DFT results

crystal; theory; log10 of the direct hole Auger coefficient Cp [cm⁶/s]
GaInSb2 system at a strain level of +1.5 percent; golden rule with model ε(q) on k·p from HSE with spin-orbit coupling, exact exchange interpolated by composition; -25.99